reaction Al(N(CH3)2)(iPr-amd)* → Al(N(CH3)2)* + iPr-amd* on Al/Cu-terminated θ-CuAl2(101), iPr-amd: N,N'-diisopropylacetamidinate by optB88-vdW//rev-vdW-DF2 (remark: the same calculation in rev-vdW-DF2 missed its lab check; the saddle has no imaginary mode on a rigid slab; the surface itself rearranges; the barrier may be too low, as DFT didn't follow the whole path; DFT didn't follow the whole path) -> activation energy from the adsorbed reactant 1.50 eV
bond-breaking step MoO2I2* → MoOI2* + O* on iodine-precovered molybdenum (321), 5.4 I nm⁻², supercell area of 1.11 nm² by rev-vdW-DF2 (remark: this method missed its lab check on clean surfaces' barriers; the layer rearranges into a higher form than its reference, and a lower one may exist; the barrier may be far too high, as the path may not begin at the reactant's lowest pose) -> activation energy from the adsorbed reactant 0.79 eV
HCOOH(ads) → HCOO(ads) + H(ads) on Ru(0001) with 1.3 nm⁻² of preadsorbed 1,5-cyclooctadiene, 1.59 nm² cell, cod: 1,5-cyclooctadiene by optB88-vdW//rev-vdW-DF2 (remark: the same calculation in rev-vdW-DF2 missed its lab check on clean surfaces' barriers) -> activation energy from the adsorbed reactant 0.22 eV, reverse Ea relative to isolated adsorbed products 1.35 eV
surface reaction Al(CH3O)(CH3)* → Al(CH3)* + CH3O* over Al-terminated D0_23-ZrAl3(110) by RPBE//rev-vdW-DF2 -> activation energy from the adsorbed reactant 0.65 eV